Computed values

According to PBEsol, IrPt2 [P-3m1] has a lowest ω_opt(Γ) (< 0 if imaginary) of 82.67 cm-1, a phonon resistivity ρ_ph perpendicular to c at T = 300 K of 9.386 μΩ cm, a c-axis resistivity due to electron-phonon scattering at 300 K of 10.31 μΩ cm, a dimensionless electron–phonon coupling λ_el-ph of 0.481 and an electron mean free path at 300 K of 5.195 nm.

According to r²SCAN, BaMn2Bi2 [I4/mmm] (at 1.5 GPa) has a lowest ω_opt(Γ) (< 0 if imaginary) of 58.88 cm-1.

According to HSE06, Ta2NbCN2 [Pm] has a lowest ω_opt(Γ) (< 0 if imaginary) of 138.1 cm-1.

According to PBEsol, RuNi2Cu [P-6m2] (+0.5% biaxial strain in the (11-20) plane) has a lowest ω_opt(Γ) (< 0 if imaginary) of 96.09 cm-1.

At the r2SCAN+D3(BJ) level, ZrSe2Cl2 [P-1, no. 2] shows a lowest ω_opt(Γ) (< 0 if imaginary) of 65.09 cm-1.

At the PET-OMAD-S (machine-learned potential) level, Cs2PdTe2 [Immm, no. 71] shows a lowest ω_opt(Γ) (< 0 if imaginary) of 42.32 cm-1.

According to MACE-MPA-0+D3(BJ) (machine-learned potential), Cu2SnS3 [Cc] (-0.5% uniaxial strain along [001]) has a lowest ω_opt(Γ) (< 0 if imaginary) of 54.07 cm-1.

According to PBEsol, CrSnO2 [P6_3/mmc, no. 194] (-0.75% biaxial strain parallel to (11-20)) has a lowest ω_opt(Γ) (< 0 if imaginary) of 33.55 cm-1.